DFT results

TiZnGa [P-6m2, No. 187] / DFT-PBEsol / θD^el 476.6 K
FeNi2B2 [C2/m] / MS0 / magnetic moment per atom 0.42 Bohr magnetons per atom
Fe5Si [P-3m1, No. 164], (10-10) surface, film 10.2 angstroms in thickness / DFT (r2SCAN) (remark: doubtful: it includes the strain energy of another functional's geometry) / surface energy σ 2.52 J/m^2
Ti2Nb3N5 [I4/mmm, No. 139], (110) surface, film 8.6 angstroms in thickness / DFT-PBEsol / work function 2.99 eV
Ba3V4O13 [C2/c, No. 15], bromine replacing oxygen (site 1 of 7), 1-in-26 replacement / r2SCAN+D3(BJ) / total spin magnetic moment of the cell 1 Bohr magnetons / largest single-site spin moment (m_max) 0.348 Bohr magnetons
Rb2WClBr5 [I4mm, No. 107] / PET-MAD-S 1.6 (machine-learned potential) / cell volume per atom 31.2 Å3/atom
ScInS2 [P63/mmc, No. 194] / AM05 / hole conductivity effective mass (directional harmonic mean) 0.290 m0
Y4RuCu2Zn [R-3m, No. 166], (11-20) surface, film 4.9 angstroms in thickness / r2SCAN+D3(BJ) / work function 2.96 eV
ScCr2Ga4 [I4/mmm, No. 139], (101) surface, film 3.9 angstroms in thickness / PBEsol+SOC (remark: doubtful: it includes the strain energy of another functional's geometry) / surface energy σ 1.44 J/m^2
SnSiTe3 [P-31m, No. 162], 2D sheet, 2L / DFT (LDA) / mean density of states in a window of roughly ±0.2 eV centred on EF 0.384 states/eV per atom
Ti3AlC2 [P63/mmc, No. 194], arsenic replacing aluminum, 1-in-8 replacement / DFT (r2SCAN) / mean density of states in a window of roughly ±0.4 eV centred on EF 0.295 states/eV per atom
Ca2ScPd4Ge3 [P-4m2], Sb substituting for Ge (8-fold site), 16.7% Sb / DFT (r2SCAN) (remark: doubtful: the k-mesh, or the interpolation on it, may be too coarse) / a-axis lattice constant 4.206 Å / unit cell dimension c 11.11 Å / average bond length at the dopant site (8 nearest neighbors) 2.874 Å
Hf2TiSnTe2S6 [Pm, No. 6] / rev-vdW-DF2 / enthalpy of formation -1.15 eV per atom
GaAlSe3 [Cmc21] / r2SCAN+D4 / electron band mass 0.40 m0
ScRhCu2 [I4/mmm, No. 139], (100) surface, film 5.5 angstroms in thickness / DFT (r2SCAN) / average nearest-neighbor distance 2.564 Å / film thickness (nucleus to nucleus) 3.775 Å / min. internuclear distance 2.515 Å
FePd3 [I4/mmm, No. 139], molybdenum replacing iron, 1-in-8 replacement / DFT-PBEsol / mean density of states in a window of roughly ±0.4 eV centred on EF 0.887 states/eV per atom / spin polarisation near the Fermi level -27.94 % / total spin magnetic moment of the cell 26.91 Bohr magnetons / largest single-site spin moment (m_max) 3.275 Bohr magnetons